Relaxed structures from a DFT study of these cases:
- N on Si's site with added H near the interface of HfO2 on Si(001)
- N on Si's site near the interface of HfO2 on Si(001)

They can include metastable forms and reference structures, such as a clean host or a free molecule. Learned potentials proposed many of the starting structures, and made any amorphous part.

A periodic cell (H5Hf39NO90Si103, charge +1, net moment 1 μB), relaxed in r2SCAN:
238
Lattice="10.8885 0 0 0 10.8885 0 -0.3885 -0.5417 31.6355" pbc="T T T"
O 6.573 9.634 0.027
O 1.429 9.416 0.165
O 1.246 4.189 0.293
Si 7.707 8.432 0.401
Si 0.224 10.506 0.404
Si 5.478 10.799 0.497
Si 2.45 3.101 0.552
Si 0.028 5.226 0.649
Si 5.911 5.005 0.737
Si 2.489 8.292 0.71
Si 7.531 3.217 0.769
Si 1.282 1.349 1.696
Si 9.403 9.504 1.717
Si 6.636 1.394 1.917
Si 4.043 4.138 1.92
Si 1.212 6.795 1.947
Si 6.784 6.832 1.919
Si 4.01 9.589 1.917
Si 9.373 4.071 1.961
Si 8.102 0.014 3.143
Si 2.617 0.096 3.219
Si 10.778 2.63 3.167
Si 5.361 8.177 3.231
Si 10.71 8.181 3.212
Si 5.279 2.716 3.307
Si 2.649 5.48 3.256
Si 8.149 5.522 3.342
Si 1.251 4.051 4.52
Si 1.212 9.574 4.524
Si 6.738 9.558 4.544
Si 9.418 1.331 4.578
Si 6.706 4.098 4.583
Si 3.981 6.85 4.599
Si 3.932 1.423 4.693
Si 9.506 6.846 4.716
Si 5.346 0.011 5.92
Si 10.763 -0.01 5.948
Si 8.055 2.718 5.926
Si 5.35 5.466 5.931
Si 2.585 8.22 5.899
Si 2.546 2.813 6.031
Si -0.003 5.395 5.998
Si 8.065 8.205 5.954
Si 1.208 1.365 7.311
Si 6.647 1.396 7.302
Si 9.419 4.071 7.286
Si 6.7 6.837 7.289
Si 3.967 9.548 7.267
Si 9.437 9.499 7.333
Si 3.886 4.281 7.371
Si 1.431 6.736 7.36
H 3.677 6.53 7.564
N 3.083 5.941 8.165
Si 2.586 -0.006 8.621
Si 8.048 5.442 8.614
Si 5.318 8.185 8.638
Si 8.012 -0.017 8.672
Si 10.714 2.686 8.661
Si 5.238 2.778 8.687
Si -0.073 8.076 8.69
Si 3.881 6.721 9.816
Si 3.898 1.338 10.016
Si 9.363 1.342 10.029
Si 6.692 4.092 9.976
Si 9.383 6.753 10.031
Si 1.234 9.523 9.987
Si 6.636 9.513 10.036
Si 1.09 3.935 10.157
Si -0.135 -0.022 11.341
Si 5.227 5.366 11.278
Si 2.54 8.067 11.272
Si 5.232 -0.038 11.375
Si 2.54 2.636 11.429
Si 8.015 2.736 11.351
Si 10.699 5.396 11.437
Si 7.953 8.081 11.354
Si 6.577 1.417 12.632
Si 9.351 9.481 12.591
Si 3.927 4.02 12.716
Si 6.562 6.717 12.739
Si 1.238 6.751 12.718
Si 3.88 9.42 12.723
Si 1.176 1.285 12.812
Si 9.342 4.033 12.81
Si 7.981 0.031 13.81
Si 10.686 8.133 13.951
Si 5.262 2.684 14.126
Si 2.638 5.398 14.087
Si 5.202 8.063 14.122
Si 2.536 -0.095 14.162
Si -0.14 2.702 14.172
Si 7.94 5.354 14.172
Si 6.666 9.573 15.137
Si 9.226 1.303 15.308
Si 9.435 6.747 15.376
Si 1.11 9.392 15.432
Si 3.947 1.27 15.531
Si 1.298 4.071 15.499
Si 6.575 4.009 15.604
Si 3.904 6.706 15.632
Si 8.093 8.322 16.424
Si 10.313 10.579 16.554
Si 5.533 -0.036 16.735
Si 0.302 5.836 16.692
Si 1.956 7.584 16.655
Si 7.664 2.277 16.788
Si 2.89 2.929 16.869
Si 5.118 5.182 17.098
O 9.165 9.46 17.183
O 6.615 1.089 17.309
O 6.958 7.628 17.315
O 4.008 3.988 17.538
O 4.977 9.874 17.943
O 10.568 0.406 18.013
H 8.356 2.821 17.98
H 2.135 7.999 18.064
O -0.059 5.385 18.197
O 2.318 2.282 18.251
O 5.701 5.739 18.522
Hf 5.949 7.985 19.027
Hf 9.207 10.214 19.299
O 7.693 8.97 19.391
Hf 0.975 1.381 19.456
O 1.647 10.273 19.529
O 3.882 7.873 19.562
Hf 3.651 9.985 19.695
O 10.553 2.823 19.773
O 8.553 6.137 19.833
O 8.065 0.884 19.865
O 4.313 1.045 19.918
O 5.957 3.002 20.012
Hf 10.088 4.843 19.956
Hf 3.929 3.152 20.212
O 10.09 8.726 20.294
Hf 6.807 4.939 20.436
O 2.461 4.54 20.471
O 8.484 3.763 20.647
O 5.464 9.703 20.604
O 6.492 7.114 20.734
O 10.464 0.361 20.775
Hf 6.229 0.868 20.761
O 4.794 5.043 21.047
O 2.072 1.956 21.057
Hf 3.312 6.599 21.124
Hf 8.36 7.835 21.159
Hf 9.187 1.995 21.371
O 0.323 5.268 21.528
Hf 0.835 9.564 21.468
O 1.498 7.632 21.569
O 2.926 10.06 21.625
O 7.593 9.896 21.875
O 7.285 1.93 22.164
O 4.042 2.859 22.238
Hf 1.634 3.799 22.272
O 4.393 7.656 22.315
O 9.114 6.342 22.406
O -0.247 2.813 22.548
O 6.881 4.94 22.483
O 5.225 0.449 22.632
Hf 3.182 0.857 22.736
Hf 5.672 9.098 22.741
O 10.159 8.729 22.839
O 3.015 5.417 22.922
Hf 0.136 6.755 22.989
Hf 5.004 4.517 23.219
O 7.394 7.962 23.237
O 1.05 -0.267 23.263
O 9.197 0.764 23.385
O 2.015 2.247 23.667
Hf 8.598 9.749 23.704
O 0.84 5.031 24.044
Hf 7.81 6.007 24.009
Hf 0.187 1.469 24.082
Hf 6.773 1.491 24.078
O 1.618 7.715 24.336
O 6.008 3.258 24.396
O 6.647 10.356 24.44
O 3.287 -0.26 24.483
O 5.699 5.993 24.504
O 4.95 8.578 24.743
O 9.911 6.654 24.829
Hf 2.601 5.975 24.933
O 3.649 4.22 25.082
O 8.527 4.418 25.192
Hf 1.638 9.57 25.238
O 0.228 2.851 25.533
O 5.107 1.349 25.567
O 7.987 1.518 25.747
O 8.852 9.612 25.692
O 0.715 0.394 25.791
Hf 10.489 4.792 25.753
O 7.625 7.031 25.846
Hf 4.797 10.278 25.863
Hf 5.648 7.25 26.098
Hf 4.356 2.987 26.417
O 1.387 5.625 26.525
O 3.635 6.805 26.49
Hf 9.391 7.767 26.559
O 0.337 8.7 26.724
Hf 7.764 3.301 26.826
O 3.06 9.454 26.754
O 5.904 4.207 26.889
O 6.216 9.203 27.039
Hf 7.998 -0.114 27.285
O 2.481 2.695 27.347
O 9.745 3.375 27.346
Hf 0.459 1.824 27.354
O 9.879 5.986 27.501
O 4.471 0.341 27.922
O 9.809 0.485 27.864
O 7.087 1.723 27.994
Hf 2.268 6.63 28.093
O 6.07 6.757 28.132
O 8.88 8.89 28.211
O 1.42 0.208 28.54
O 7.802 4.346 28.728
O 3.636 5.301 28.717
Hf -0.09 9.712 28.683
Hf 3.098 9.904 28.72
O 4.711 2.97 28.765
Hf 5.825 4.902 28.877
Hf 10.042 4.614 29.013
O 1.642 8.434 28.973
O 0.496 2.962 29.096
O 6.953 -0.414 29.159
Hf 2.471 3.615 29.163
O 1.156 5.35 29.179
Hf 6.409 8.51 29.173
Hf 5.618 1.175 29.259
O 4.448 8.59 29.355
O 7.533 7.411 30.51
O 10.233 10.229 30.53
O 2.779 2.429 30.741
O 4.591 0.136 30.769
O 5.422 4.89 30.818
H 7.372 2.314 30.941
O 9.776 5.107 30.925
H 2.78 7.076 31.204

A periodic cell (H5Hf39NO90Si103, charge +1, net moment 1 μB), relaxed in r2SCAN:
238
Lattice="10.8885 0 0 0 10.8885 0 -0.3885 -0.5417 31.6355" pbc="T T T"
O 6.614 9.647 0.052
O 1.468 9.421 0.152
O 1.282 4.19 0.293
Si 7.741 8.436 0.405
Si 0.256 10.5 0.403
Si 5.537 10.823 0.534
Si 2.478 3.092 0.556
Si 0.059 5.225 0.65
Si 5.95 5.001 0.741
Si 2.531 8.301 0.702
Si 7.575 3.219 0.781
Si 1.312 1.339 1.701
Si 9.443 9.501 1.726
Si 4.08 4.132 1.916
Si 1.254 6.799 1.938
Si 6.831 6.829 1.923
Si 4.045 9.599 1.918
Si 6.691 1.407 1.951
Si 9.412 4.076 1.973
Si 8.151 0.014 3.158
Si 2.647 0.09 3.236
Si 10.812 2.623 3.165
Si 2.686 5.481 3.249
Si 5.402 8.182 3.217
Si 10.755 8.178 3.214
Si 5.318 2.725 3.32
Si 8.193 5.523 3.361
Si 1.3 4.03 4.51
Si 1.247 9.556 4.549
Si 6.772 9.558 4.542
Si 9.459 1.336 4.59
Si 6.735 4.113 4.601
Si 4.037 6.843 4.587
Si 3.962 1.43 4.696
Si 9.569 6.846 4.73
Si 5.384 0.025 5.916
Si 8.09 2.73 5.933
Si 5.371 5.471 5.95
Si 2.676 8.225 5.907
Si 8.094 8.196 5.946
Si 10.808 0.007 5.96
Si 2.61 2.835 6.048
Si 0.06 5.37 5.996
Si 1.803 6.492 7.242
Si 1.241 1.395 7.315
Si 6.654 1.426 7.305
Si 9.457 4.08 7.299
Si 6.722 6.848 7.278
Si 4.013 9.569 7.274
Si 9.387 9.576 7.31
Si 3.907 4.344 7.418
H 0.758 7.253 8.248
N 3.023 5.72 8.269
Si 2.602 0.009 8.615
Si 8.05 5.444 8.607
Si 5.3 8.146 8.615
Si 7.969 0.006 8.695
Si 10.726 2.684 8.677
Si 5.24 2.792 8.681
Si 10.573 8.312 8.9
Si 3.834 6.634 9.673
Si 9.357 1.347 10.033
Si 3.898 1.357 10.022
Si 6.694 4.094 9.98
Si 6.591 9.496 10.03
Si 1.26 9.578 10.04
Si 9.31 6.741 10.098
Si 1.075 3.945 10.176
Si 5.199 5.38 11.24
Si 2.551 8.014 11.216
Si 5.213 -0.038 11.376
Si 10.74 0.009 11.375
Si 2.526 2.645 11.438
Si 8.01 2.74 11.357
Si 7.897 8.1 11.396
Si 10.687 5.396 11.46
Si 6.567 1.415 12.629
Si 9.338 9.487 12.602
Si 3.925 4.029 12.706
Si 6.515 6.708 12.747
Si 1.237 6.76 12.71
Si 3.855 9.401 12.698
Si 1.172 1.305 12.835
Si 9.323 4.038 12.824
Si 7.968 0.037 13.819
Si 10.679 8.133 13.95
Si 5.25 2.685 14.121
Si 2.631 5.401 14.081
Si 5.172 8.065 14.126
Si 2.522 -0.107 14.156
Si -0.155 2.713 14.188
Si 7.912 5.355 14.175
Si 6.645 9.573 15.134
Si 9.21 1.311 15.317
Si 9.418 6.748 15.369
Si 1.095 9.393 15.435
Si 3.933 1.267 15.522
Si 1.289 4.08 15.5
Si 6.555 4.007 15.608
Si 3.881 6.707 15.639
Si 8.075 8.322 16.418
Si 10.296 10.58 16.552
Si 5.516 -0.036 16.733
Si 0.283 5.84 16.69
Si 1.933 7.586 16.662
Si 7.644 2.279 16.795
Si 2.875 2.926 16.864
Si 5.099 5.178 17.099
O 9.146 9.46 17.178
O 6.597 1.087 17.312
O 6.944 7.625 17.312
O 3.993 3.98 17.544
O 4.959 9.871 17.939
O 10.552 0.401 18.013
H 8.333 2.823 17.989
H 2.11 8 18.072
O 2.3 2.273 18.242
O -0.08 5.38 18.192
O 5.686 5.736 18.521
Hf 5.935 7.981 19.023
Hf 9.192 10.209 19.297
O 7.678 8.964 19.388
Hf 0.96 1.376 19.452
O 1.632 10.268 19.526
O 3.868 7.869 19.559
Hf 3.636 9.981 19.69
O 10.539 2.818 19.77
O 8.537 6.133 19.831
O 8.05 0.879 19.862
O 4.297 1.041 19.914
O 5.943 2.998 20.008
Hf 10.072 4.838 19.952
Hf 3.915 3.149 20.205
O 10.076 8.72 20.29
Hf 6.792 4.936 20.432
O 2.446 4.536 20.465
O 8.468 3.758 20.643
O 5.45 9.7 20.6
O 6.477 7.112 20.733
O 10.45 0.356 20.773
Hf 6.214 0.866 20.757
O 4.779 5.038 21.042
O 2.058 1.953 21.051
Hf 3.298 6.594 21.119
Hf 8.346 7.829 21.157
Hf 9.173 1.99 21.366
O 0.308 5.262 21.523
Hf 0.821 9.558 21.463
O 1.484 7.626 21.564
O 2.912 10.057 21.621
O 7.58 9.889 21.872
O 7.272 1.927 22.158
O 4.028 2.855 22.232
Hf 1.62 3.793 22.266
O 4.378 7.651 22.311
O 9.099 6.336 22.403
O -0.261 2.808 22.545
O 6.867 4.937 22.478
O 5.214 0.446 22.627
Hf 3.172 0.854 22.729
Hf 5.659 9.091 22.735
O 10.144 8.723 22.835
O 3.002 5.411 22.917
Hf 0.122 6.748 22.984
Hf 4.99 4.512 23.215
O 7.38 7.956 23.237
O 1.034 -0.277 23.262
O 9.181 0.759 23.383
O 2.001 2.24 23.661
Hf 8.585 9.742 23.7
O 0.826 5.025 24.039
Hf 7.795 6.001 24.007
Hf 0.174 1.463 24.078
Hf 6.765 1.488 24.075
O 1.606 7.706 24.329
O 5.997 3.253 24.388
O 6.631 10.353 24.438
O 3.277 -0.262 24.477
O 5.685 5.987 24.501
O 4.939 8.569 24.737
O 9.897 6.648 24.825
Hf 2.59 5.966 24.927
O 3.637 4.211 25.077
O 8.514 4.412 25.187
Hf 1.624 9.565 25.221
O 0.215 2.844 25.528
O 5.101 1.347 25.569
O 7.978 1.515 25.745
Hf 10.474 4.785 25.748
O 8.834 9.604 25.688
O 0.706 0.389 25.786
O 7.611 7.019 25.85
Hf 4.795 10.273 25.85
Hf 5.634 7.243 26.1
Hf 4.346 2.983 26.418
O 1.374 5.609 26.517
O 3.622 6.789 26.49
Hf 9.379 7.76 26.555
O 0.322 8.699 26.711
O 3.054 9.433 26.731
Hf 7.753 3.3 26.825
O 5.894 4.208 26.884
O 6.201 9.196 27.036
Hf 7.989 -0.113 27.28
Hf 0.449 1.818 27.35
O 2.469 2.689 27.346
O 9.735 3.369 27.342
O 9.872 5.981 27.499
O 4.454 0.334 27.921
O 9.801 0.477 27.862
O 7.085 1.725 27.993
Hf 2.247 6.607 28.086
O 6.043 6.761 28.142
O 8.871 8.882 28.208
O 1.41 0.196 28.531
O 7.793 4.35 28.724
O 3.622 5.292 28.727
Hf -0.105 9.703 28.678
Hf 3.077 9.884 28.68
O 4.702 2.967 28.756
Hf 5.811 4.899 28.876
Hf 10.028 4.604 29.013
O 1.63 8.412 28.954
O 6.952 -0.415 29.145
O 0.482 2.947 29.096
Hf 2.458 3.6 29.166
O 1.141 5.332 29.176
Hf 6.407 8.513 29.178
Hf 5.608 1.17 29.254
O 4.454 8.639 29.393
O 7.545 7.42 30.509
O 10.245 10.216 30.532
O 2.784 2.407 30.734
O 4.676 0.202 30.83
O 5.445 4.885 30.822
O 9.791 5.094 30.931
H 7.426 2.308 30.96
H 2.821 7.084 31.196

A periodic cell (H5Hf39NO90Si103, charge +1, net moment 1 μB), relaxed in r2SCAN:
238
Lattice="10.8885 0 0 0 10.8885 0 -0.3885 -0.5417 31.6355" pbc="T T T"
O 6.48 9.629 0.005
O 1.338 9.41 0.162
O 1.14 4.178 0.309
Si 7.625 8.439 0.399
Si 0.155 10.528 0.388
Si 5.363 10.78 0.452
Si 2.376 3.126 0.553
Si 5.817 5.021 0.712
Si 10.831 5.243 0.653
Si 2.408 8.296 0.705
Si 7.441 3.236 0.75
Si 1.212 1.372 1.68
Si 9.322 9.533 1.684
Si 6.526 1.409 1.871
Si 3.961 4.162 1.923
Si 1.141 6.8 1.946
Si 6.665 6.845 1.897
Si 3.916 9.595 1.919
Si 9.264 4.099 1.972
Si 8.012 0.037 3.102
Si 2.538 0.13 3.205
Si 10.712 2.66 3.153
Si 5.259 8.171 3.233
Si 10.631 8.207 3.169
Si 5.202 2.736 3.302
Si 2.572 5.492 3.269
Si 7.973 5.525 3.343
Si 9.335 1.362 4.54
Si 1.188 4.063 4.542
Si 1.135 9.602 4.484
Si 6.655 9.57 4.502
Si 3.891 6.848 4.633
Si 9.379 6.863 4.613
Si 3.853 1.456 4.685
Si 6.539 4.126 4.673
Si 5.298 0.043 5.88
Si 10.681 0.01 5.908
Si 7.992 2.74 5.917
Si 10.734 5.443 5.893
Si 2.495 8.243 5.864
Si 8.003 8.229 5.898
Si 2.503 2.831 6.074
Si 5.122 5.462 6.098
Si 6.697 6.797 7.221
Si 1.114 6.91 7.183
Si 3.884 9.585 7.194
Si 1.162 1.341 7.28
Si 6.629 1.38 7.285
Si 9.39 4.083 7.26
Si 9.335 9.554 7.292
Si 3.739 4.183 7.665
Si 5.424 8.321 8.41
Si 2.555 -0.009 8.621
Si -0.085 2.779 8.627
Si 8.028 5.434 8.613
Si 10.683 8.161 8.626
Si 8.007 0.033 8.658
Si 5.261 2.695 8.688
H 4.42 7.164 9.026
N 2.821 4.988 9.071
Si 1.449 4.092 9.927
Si 1.228 9.463 9.947
Si 3.918 1.285 10.024
Si 9.446 1.38 10.002
Si 6.706 4.04 9.968
Si 9.399 6.741 9.998
Si 6.65 9.496 10.04
Si 3.623 6.221 10.075
Si -0.1 -0.046 11.316
Si 8.062 2.714 11.338
Si -0.049 5.384 11.303
Si 2.524 7.999 11.272
Si 7.977 8.044 11.344
Si 5.241 -0.082 11.384
Si 2.568 2.624 11.402
Si 5.336 5.293 11.388
Si 6.605 1.394 12.614
Si 9.367 9.471 12.565
Si 9.451 4.025 12.723
Si 1.23 6.73 12.741
Si 3.902 9.357 12.707
Si 1.211 1.269 12.782
Si 3.955 3.959 12.751
Si 6.634 6.697 12.779
Si 8.003 0.011 13.797
Si 10.686 8.123 13.953
Si 2.566 -0.124 14.133
Si 5.302 2.637 14.143
Si -0.1 2.682 14.148
Si 8.043 5.326 14.143
Si 2.661 5.372 14.087
Si 5.235 8.03 14.128
Si 6.692 9.555 15.132
Si 9.257 1.287 15.284
Si 9.471 6.73 15.393
Si 1.135 9.378 15.417
Si 3.972 1.229 15.529
Si 1.325 4.048 15.499
Si 6.636 3.991 15.577
Si 3.933 6.68 15.627
Si 8.118 8.305 16.423
Si 10.341 10.568 16.545
Si 1.99 7.573 16.644
Si 5.563 -0.057 16.735
Si 0.342 5.821 16.697
Si 7.702 2.256 16.773
Si 2.923 2.904 16.859
Si 5.163 5.161 17.079
O 9.19 9.449 17.173
O 6.646 1.074 17.293
O 6.977 7.619 17.311
O 4.059 3.956 17.5
O 5.009 9.859 17.946
O 10.593 0.398 18.002
H 8.401 2.792 17.965
H 2.168 8.001 18.049
O 2.35 2.276 18.249
O -0.02 5.379 18.203
O 5.73 5.717 18.509
Hf 5.97 7.976 19.023
Hf 9.229 10.21 19.293
O 7.713 8.966 19.384
Hf 0.999 1.378 19.453
O 1.67 10.27 19.526
O 3.904 7.865 19.559
Hf 3.674 9.979 19.698
O 10.577 2.818 19.768
O 8.579 6.131 19.83
O 8.087 0.879 19.861
O 4.34 1.036 19.915
O 5.981 2.994 20.016
Hf 10.114 4.838 19.959
Hf 3.954 3.143 20.219
O 10.11 8.724 20.291
Hf 6.83 4.931 20.435
O 2.483 4.532 20.469
O 8.508 3.758 20.648
O 5.486 9.694 20.607
O 6.515 7.103 20.724
O 10.486 0.358 20.767
Hf 6.255 0.856 20.764
O 4.815 5.037 21.045
O 2.093 1.949 21.056
Hf 3.334 6.596 21.125
Hf 8.38 7.832 21.155
Hf 9.209 1.988 21.371
O 0.347 5.268 21.528
Hf 0.856 9.563 21.468
O 1.52 7.631 21.568
O 2.95 10.054 21.624
O 7.613 9.9 21.87
O 7.306 1.922 22.165
O 4.059 2.856 22.241
Hf 1.657 3.797 22.272
O 4.419 7.649 22.314
O 9.136 6.342 22.402
O -0.225 2.812 22.543
O 6.902 4.937 22.482
O 5.24 0.446 22.632
Hf 3.195 0.851 22.74
Hf 5.691 9.099 22.745
O 10.181 8.731 22.837
O 3.033 5.417 22.921
Hf 0.158 6.757 22.989
Hf 5.023 4.517 23.218
O 7.413 7.96 23.225
O 1.073 -0.256 23.253
O 9.223 0.762 23.382
O 2.036 2.25 23.671
Hf 8.617 9.751 23.702
O 0.857 5.033 24.047
Hf 7.833 6.008 24.005
Hf 0.207 1.47 24.082
Hf 6.782 1.485 24.078
O 1.634 7.72 24.337
O 6.02 3.255 24.395
O 6.672 10.351 24.432
O 3.298 -0.265 24.485
O 5.721 5.992 24.501
O 4.963 8.586 24.742
O 9.929 6.655 24.827
Hf 2.614 5.979 24.936
O 3.667 4.225 25.082
O 8.541 4.422 25.198
Hf 1.655 9.569 25.257
O 0.242 2.855 25.533
O 5.114 1.343 25.563
O 7.995 1.513 25.749
O 8.873 9.617 25.692
O 0.727 0.395 25.791
Hf 10.507 4.798 25.756
O 7.644 7.046 25.831
Hf 4.792 10.277 25.876
Hf 5.666 7.252 26.086
Hf 4.364 2.984 26.411
O 1.402 5.642 26.532
O 3.649 6.827 26.479
Hf 9.405 7.771 26.56
O 0.354 8.697 26.733
Hf 7.779 3.296 26.823
O 3.061 9.479 26.777
O 5.915 4.192 26.889
O 6.232 9.205 27.037
Hf 8.008 -0.124 27.289
O 2.495 2.697 27.343
O 9.757 3.381 27.347
Hf 0.47 1.828 27.355
O 9.886 5.99 27.5
O 4.488 0.342 27.922
O 9.817 0.493 27.855
O 7.086 1.712 27.995
Hf 2.298 6.665 28.095
O 6.105 6.745 28.108
O 8.891 8.897 28.208
O 1.428 0.224 28.546
O 7.81 4.336 28.728
O 3.652 5.306 28.678
Hf -0.076 9.723 28.684
O 4.718 2.964 28.776
Hf 3.118 9.933 28.778
Hf 5.839 4.899 28.868
Hf 10.062 4.626 29.011
O 1.646 8.464 28.997
O 0.512 2.982 29.088
O 6.942 -0.426 29.177
Hf 2.485 3.637 29.15
O 1.176 5.376 29.182
Hf 6.384 8.498 29.156
Hf 5.63 1.175 29.262
O 4.415 8.508 29.283
O 7.477 7.407 30.515
O 10.201 10.271 30.508
O 4.45 0.043 30.678
O 2.747 2.483 30.76
O 5.357 4.904 30.793
H 7.29 2.337 30.919
O 9.734 5.133 30.91
H 2.715 7.093 31.202

A periodic cell (H5Hf39NO90Si103, charge +2), relaxed in r2SCAN:
238
Lattice="10.8885 0 0 0 10.8885 0 -0.3885 -0.5417 31.6355" pbc="T T T"
O 6.565 9.668 0.103
O 1.395 9.417 0.17
O 1.179 4.171 0.349
Si 7.668 8.443 0.418
Si 0.193 10.512 0.391
Si 5.476 10.836 0.539
Si 2.412 3.112 0.564
Si 5.881 4.982 0.731
Si 10.863 5.238 0.658
Si 2.465 8.304 0.708
Si 7.513 3.209 0.795
Si 1.248 1.353 1.7
Si 9.374 9.517 1.714
Si 4.016 4.133 1.939
Si 1.187 6.801 1.943
Si 6.711 6.835 1.919
Si 3.977 9.604 1.924
Si 6.619 1.413 1.977
Si 9.32 4.095 2.003
Si 8.081 0.009 3.167
Si 2.59 0.118 3.215
Si 10.755 2.643 3.171
Si 5.3 8.165 3.249
Si 10.678 8.193 3.192
Si 5.241 2.721 3.349
Si 2.615 5.483 3.258
Si 8.017 5.501 3.368
Si 1.237 4.053 4.53
Si 1.156 9.614 4.498
Si 6.68 9.562 4.545
Si 9.383 1.361 4.578
Si 3.923 6.837 4.632
Si 9.382 6.901 4.649
Si 3.888 1.424 4.72
Si 6.583 4.117 4.694
Si 5.303 -0.008 5.944
Si 10.722 0.014 5.946
Si 8.014 2.718 5.945
Si 10.732 5.375 5.887
Si 2.556 8.263 5.868
Si 7.989 8.216 5.972
Si 2.527 2.81 6.075
Si 5.199 5.479 6.084
Si 0.911 7.087 6.984
Si 1.197 1.348 7.313
Si 6.641 1.364 7.307
Si 9.388 4.07 7.297
Si 6.665 6.82 7.315
Si 3.93 9.52 7.296
Si 9.33 9.587 7.305
Si 3.848 4.152 7.579
H 2.229 5.742 8.382
Si 2.584 -0.009 8.638
Si 8.034 5.435 8.632
Si 5.207 8.06 8.646
Si 7.985 0.012 8.708
Si 5.3 2.695 8.727
Si -0.065 2.776 8.653
Si 10.68 8.189 8.673
N 2.836 5.15 8.973
Si 3.937 1.29 10.045
Si 9.436 1.386 10.025
Si 1.441 4.11 9.988
Si 6.721 4.064 10.008
Si 3.88 6.538 9.974
Si 9.388 6.748 10.021
Si 6.594 9.444 10.032
Si 1.251 9.497 9.98
Si -0.095 -0.022 11.336
Si -0.042 5.427 11.342
Si 2.563 8.042 11.296
Si 5.267 -0.074 11.403
Si 2.618 2.657 11.419
Si 8.074 2.731 11.368
Si 5.336 5.343 11.39
Si 7.975 8.071 11.364
Si 6.621 1.405 12.632
Si 9.38 9.485 12.58
Si 9.46 4.047 12.746
Si 3.909 9.402 12.736
Si 1.22 1.307 12.787
Si 3.986 4.003 12.765
Si 6.648 6.714 12.798
Si 1.269 6.76 12.752
Si 8.016 0.022 13.816
Si 10.705 8.139 13.96
Si 2.573 -0.084 14.149
Si 2.677 5.392 14.105
Si 5.241 8.051 14.139
Si -0.09 2.706 14.166
Si 5.32 2.658 14.152
Si 8.05 5.346 14.165
Si 6.695 9.572 15.142
Si 9.264 1.307 15.296
Si 9.482 6.751 15.4
Si 1.141 9.404 15.422
Si 3.981 1.26 15.538
Si 1.333 4.071 15.512
Si 6.646 4.006 15.594
Si 3.944 6.704 15.642
Si 8.116 8.317 16.433
Si 10.341 10.581 16.551
Si 5.564 -0.042 16.745
Si 0.351 5.847 16.709
Si 2 7.602 16.653
Si 7.707 2.269 16.793
Si 2.926 2.922 16.874
Si 5.167 5.177 17.091
O 9.191 9.461 17.173
O 6.65 1.085 17.301
O 6.974 7.624 17.311
O 4.06 3.977 17.509
O 5.001 9.867 17.943
O 10.588 0.41 18.005
H 8.405 2.802 17.986
H 2.176 8.038 18.054
O -0.015 5.395 18.208
O 2.356 2.287 18.26
O 5.735 5.728 18.519
Hf 5.966 7.976 19.034
Hf 9.226 10.211 19.293
O 7.711 8.965 19.385
Hf 0.994 1.378 19.455
O 1.658 10.267 19.52
O 3.896 7.856 19.555
Hf 3.66 9.97 19.693
O 10.57 2.818 19.764
O 8.569 6.131 19.825
O 8.079 0.875 19.859
O 4.329 1.027 19.919
O 5.972 2.992 20.003
Hf 10.102 4.837 19.954
Hf 3.948 3.136 20.217
O 10.107 8.718 20.28
Hf 6.821 4.928 20.435
O 2.473 4.521 20.468
O 8.498 3.755 20.643
O 5.475 9.682 20.599
O 6.51 7.106 20.738
O 10.479 0.355 20.767
Hf 6.245 0.844 20.76
O 4.805 5.029 21.042
O 2.086 1.941 21.058
Hf 3.317 6.581 21.118
Hf 8.381 7.827 21.155
Hf 9.195 1.986 21.365
O 0.334 5.257 21.524
Hf 0.843 9.55 21.459
O 1.504 7.619 21.564
O 2.934 10.047 21.62
O 7.595 9.892 21.872
O 7.291 1.92 22.156
O 4.06 2.839 22.24
Hf 1.64 3.784 22.268
O 4.399 7.638 22.305
O 9.118 6.325 22.398
O -0.238 2.8 22.541
O 6.888 4.926 22.481
O 5.235 0.43 22.628
Hf 3.193 0.844 22.731
Hf 5.678 9.075 22.733
O 10.152 8.713 22.822
O 3.021 5.399 22.917
Hf 0.139 6.741 22.984
Hf 5.013 4.5 23.217
O 7.402 7.953 23.235
O 1.045 -0.291 23.262
O 9.201 0.754 23.379
O 2.022 2.23 23.664
Hf 8.601 9.74 23.699
O 0.838 5.015 24.039
Hf 7.81 5.998 24.002
Hf 0.191 1.454 24.074
Hf 6.772 1.48 24.067
O 1.613 7.694 24.331
O 6.031 3.253 24.402
O 6.646 10.345 24.446
O 3.282 -0.28 24.473
O 5.695 5.98 24.496
O 4.949 8.56 24.73
O 9.906 6.641 24.822
Hf 2.598 5.951 24.925
O 3.649 4.197 25.075
O 8.521 4.408 25.184
Hf 1.629 9.555 25.217
O 5.094 1.34 25.545
O 0.218 2.835 25.527
O 7.983 1.504 25.741
Hf 10.48 4.775 25.743
O 8.849 9.597 25.687
O 0.713 0.379 25.787
O 7.616 7.012 25.849
Hf 4.802 10.265 25.839
Hf 5.636 7.231 26.089
Hf 4.338 2.964 26.415
O 1.379 5.594 26.517
O 3.623 6.785 26.487
Hf 9.382 7.751 26.551
O 0.33 8.686 26.721
O 3.059 9.421 26.727
Hf 7.745 3.293 26.806
O 5.881 4.195 26.89
O 6.205 9.188 27.032
Hf 7.989 -0.12 27.27
Hf 0.443 1.81 27.345
O 2.464 2.679 27.341
O 9.726 3.36 27.339
O 9.875 5.97 27.496
O 4.453 0.333 27.907
O 9.799 0.467 27.856
O 7.073 1.718 27.981
Hf 2.238 6.607 28.078
O 6.038 6.749 28.133
O 8.869 8.869 28.207
O 1.407 0.192 28.535
O 7.784 4.341 28.719
O 3.614 5.293 28.717
Hf -0.108 9.694 28.671
Hf 3.073 9.882 28.668
O 4.688 2.958 28.769
Hf 5.806 4.889 28.868
Hf 10.019 4.595 29.004
O 1.631 8.411 28.966
O 6.948 -0.421 29.148
O 0.478 2.947 29.091
Hf 6.399 8.508 29.148
Hf 5.605 1.161 29.244
Hf 2.454 3.606 29.151
O 1.135 5.333 29.184
O 4.456 8.647 29.395
O 7.484 7.423 30.53
O 10.209 10.231 30.519
O 4.638 0.214 30.83
O 2.739 2.454 30.76
O 5.398 4.869 30.819
O 9.736 5.089 30.925
H 7.387 2.292 30.982
H 2.766 7.088 31.21
